Calculated properties

FeNiAu2 (P4mm), neutral Au vacancy (next to 8 Au, 1 Fe and 4 Ni), 32-atom cell by PBEsol -> mean outward shift of the defect site's first shell of neighbours -0.053 Å, largest shift of a host atom 0.126 Å